Simulation summary

Pb₅S₃Se₂ (R3̄m), uniaxial strain ∥ [0001]: -4.5% | optB88-vdW | strain energy E_s: 8.989 meV atom⁻¹ | tension-positive uniaxial stress: -2.085 GPa
InGa₃P₂Sb₂ (P4̄m2) | DFT-PBEsol | elastic stiffness coefficient c44: 37.43 GPa | Hill-averaged Poisson ratio: 0.280 | empirical Vickers hardness estimate: 4.738 GPa | polycrystalline P-wave velocity: 4.462 km/s | polycrystalline shear wave velocity: 2.468 km/s | Θ_D (elastic): 278.6 K
CsNaSeF₆ (P312), biaxial ε_∥ = +2%, (0001) plane | hybrid DFT (HSE06) | calculated lowest direct band-gap energy E_dir: 5.808 eV
cubic perovskite CaSnO₃ (Pm3̄m) | rigid-ion Morse (force field) (remark: without LO-TO splitting) | highest-frequency Γ mode without LO–TO splitting: 780 cm-1